First-principles data

crystal	space group	case	theory	remark	result
1T-SiTe2	P-3m1	Ni substituting for Si, 1 in 9	r2SCAN+rVV10+SOC	doubtful	density of electronic states g(E) within roughly 0.4 eV on either side of the Fermi level 0.346 states/eV per atom
ScZnGe	P63/mmc	Sb substituting for Ge, 1 in 12	HSE	-	density of electronic states g(E) within roughly 0.4 eV on either side of the Fermi level 0.197 states/eV per atom
BaPd₂Al₅	Immm	neutral barium vacancy (VBa), calculated in a cell of 32 atoms	HSE	-	density of electronic states g(E) within roughly 0.4 eV on either side of the Fermi level 0.323 states/eV per atom
La₂ScZn₃Ga₄	C222	tin-on-zinc substitution (SnZn) (4-fold site), 1 out of 9	HSE	-	density of electronic states g(E) within roughly 0.4 eV on either side of the Fermi level 0.310 states/eV per atom
La₄Te₇	Cmm2	selenium-on-tellurium substitution (SeTe) (5-fold site), 1 out of 21	rev-vdW-DF2	-	density of electronic states g(E) within roughly 0.4 eV on either side of the Fermi level 0.149 states/eV per atom
Zr₅Sn₄	P6₃/mcm	-	DFT-LDA	-	density of electronic states g(E) within roughly 0.4 eV on either side of the Fermi level 0.574 states/eV per atom
ScTiIr	P31m	neutral Ir vacancy (9-fold site), 27-atom cell	HSE	-	density of electronic states g(E) within roughly 0.4 eV on either side of the Fermi level 0.718 states/eV per atom
Ti₃Hf₂C₂N₃	Imm2	-	HSE	-	density of electronic states g(E) within roughly 0.4 eV on either side of the Fermi level 0.280 states/eV per atom
Ta₃TiC₄	I4/mmm	-	GGA-PBEsol	-	density of electronic states g(E) within roughly 0.4 eV on either side of the Fermi level 0.314 states/eV per atom
PdNiZn₅	P4/mmm	-	GGA-PBEsol	-	density of electronic states g(E) within roughly 0.4 eV on either side of the Fermi level 0.361 states/eV per atom
Rh₄Cu₃NiAl₄	Amm2	-	N12	doubtful: this method may have relaxed the cell to another structure than the given one	density of electronic states g(E) within roughly 0.4 eV on either side of the Fermi level 0.523 states/eV per atom; RhCuAl–RhNiAl mixing energy (Fmmm endmembers as reference) 2.025 meV atom⁻¹
Hf₆PtAl₂	P6̄2m	neutral hydrogen at an interstitial site (Hᵢ), calculated in a cell of 27 atoms	r2SCAN+SOC	-	density of electronic states g(E) within roughly 0.4 eV on either side of the Fermi level 0.690 states/eV per atom
MgCu2O3	Pmmn	Li substituting for Cu, 1 in 16	GGA-PBEsol	-	density of electronic states g(E) within roughly 0.4 eV on either side of the Fermi level 0.338 states/eV per atom
ordered Zr₂Ga₀.₅Al₀.₅	P4/mcc	lead-on-gallium substitution (PbGa), 1 out of 4	HSEsol	-	density of electronic states g(E) within roughly 0.4 eV on either side of the Fermi level 0.743 states/eV per atom
Co₄CuAl₅	P4/mmm	-	GGA-PBEsol	-	density of electronic states g(E) within roughly 0.4 eV on either side of the Fermi level 0.432 states/eV per atom
LaScAl₄	C2/m	-	DFT-LDA	-	density of electronic states g(E) within roughly 0.4 eV on either side of the Fermi level 0.617 states/eV per atom
PdIn₂	I4/mcm	neutral indium vacancy (VIn), calculated in a cell of 24 atoms	GGA-PBEsol	-	density of electronic states g(E) within roughly 0.4 eV on either side of the Fermi level 0.407 states/eV per atom
Ti5AlSn2	I4/mcm	-	r2SCAN+D3(BJ)-ATM	-	density of electronic states g(E) within roughly 0.4 eV on either side of the Fermi level 1.023 states/eV per atom
H-phase Ti₂AlN	-	-	WC	-	density of electronic states g(E) within roughly 0.4 eV on either side of the Fermi level 0.447 states/eV per atom
In₃NAsSb	Cm	-	SCAN+rVV10	-	density of electronic states g(E) within roughly 0.4 eV on either side of the Fermi level 0.174 states/eV per atom
TaCo2Cu	P4/mmm	neutral Cu-on-Co antisite, 32-atom cell	r2SCAN+rVV10	-	density of electronic states g(E) within roughly 0.4 eV on either side of the Fermi level 0.489 states/eV per atom
MnHfAs₂	P3̄m1	-	GGA-PBEsol	-	density of electronic states g(E) within roughly 0.4 eV on either side of the Fermi level 0.502 states/eV per atom; electron spin polarization in an energy window around EF -11.15 %; G_Hill 58.11 GPa; modulus of elasticity (Hill average) 142.7 GPa; C11 158.1 GPa; C12 64.17 GPa
Ca₂YCu₄Ge₄	C2/m	strontium-on-calcium substitution (SrCa), 1 out of 6	HSE	-	density of electronic states g(E) within roughly 0.4 eV on either side of the Fermi level 0.340 states/eV per atom
Hf₂ZrS₄Te₂	P3m1	-	r2SCAN+D3(BJ)	-	density of electronic states g(E) within roughly 0.4 eV on either side of the Fermi level 0.202 states/eV per atom
NbMo7	R-3m	neutral Mo-on-Nb antisite, 32-atom cell	HSE	-	density of electronic states g(E) within roughly 0.4 eV on either side of the Fermi level 0.420 states/eV per atom
Ti6VSb2	P-62m	Pb substituting for Sb, 1 in 6	optB88-vdW	-	density of electronic states g(E) within roughly 0.4 eV on either side of the Fermi level 1.085 states/eV per atom
SrLaPd₂As₂	P3̄m1	-	BLYP	doubtful	density of electronic states g(E) within roughly 0.4 eV on either side of the Fermi level 0.341 states/eV per atom
Ca₂Cu₄PtGe₃	C222	aluminum-on-germanium substitution (AlGe) (4-fold site), 1 out of 9	BEEF-vdW	-	density of electronic states g(E) within roughly 0.4 eV on either side of the Fermi level 0.414 states/eV per atom
Hf₆BGe₂	P31m	scandium-on-hafnium substitution (ScHf) (14-fold site), 1 out of 18	HSE	-	density of electronic states g(E) within roughly 0.4 eV on either side of the Fermi level 0.463 states/eV per atom
Rh₃Cu	C2/m	-	r²SCAN	-	density of electronic states g(E) within roughly 0.4 eV on either side of the Fermi level 1.390 states/eV per atom
MgTiZn2	P4/mmm	neutral Ti-on-Zn antisite, 32-atom cell	TM	-	density of electronic states g(E) within roughly 0.4 eV on either side of the Fermi level 0.671 states/eV per atom
B2 RuAl	Pm-3m	Mo substituting for Ru, 1 in 16	MS1	-	density of electronic states g(E) within roughly 0.4 eV on either side of the Fermi level 0.609 states/eV per atom